First-principles data

## Co2Pt2PdNi [No. 99], -1.5% biaxial strain in the (001) plane
PBEsol+DMFT results
highest long-lived on-site d-electron moment in the paramagnetic (PM) phase: 1.489 μ_B
maximum instantaneous local moment of a d shell: 1.857 μ_B
ratio of the quasiparticle effective mass to the band mass: 2.970

## PdLi6 [No. 166]
GGA-PBEsol results
formation energy from the elements: -0.14 eV per atom

## Pd3Cu2 [R-3m], on the lattice of Ni3Cu2
HISS results
calculated E_g: 0.00 eV

## MgCdC2N4 [No. 166]
evGW0@r²SCAN results
calculated E_g: 5.04 eV

## HfFeAl5 [No. 123], -3.6% biaxial strain in the (110) plane, other dimensions held
GGA-PBEsol results
remark: doubtful: the average over energy may be far from the value at the Fermi level itself, and can even change the other way
average DOS within approximately ±0.2 eV of the Fermi level: 0.373 states/eV per atom

## Cd2Ga3AlIn2 [No. 12]
GGA-PBEsol results
lowest optical-branch frequency at the BZ center (negative for an imaginary mode): 21.68 cm^-1

## chalcopyrite-type zinc tin antimonide, -2% biaxial strain in the (110) plane
r²SCAN results
calculated lowest direct bandgap: 0.204 eV
experiment: unstrained ZnSnSb2 (chalcopyrite, I-42d): band gap 0.4 eV (298 K)

## C7H7FO4 [P-1]
HSE06+D3 results
density: 1.579 g cm⁻³
avg. NN distance r_NN: 1.128 Å
lattice constant a: 3.689 Å
unit-cell parameter b: 7.799 Å
unit-cell parameter c: 12.98 Å
d_avg (F site to first-shell neighbours): 1.356 Å